{"formula": "a free-standing (011) film of 8 cation layers cut from polar orthorhombic (Pca21) ZrO2", "case": "polar axis c, at -1.5% biaxial strain, with 1 × (OH⁻ added on the positive face and H⁺ added on the negative face) per 37 Å² cell", "xc": "LDA on r2SCAN+rVV10 geometries", "remark": "not checked against measurements; sensitive to the arrangement of H", "difference in vacuum energy level, positively poled face minus negatively poled face [eV]": 0.71}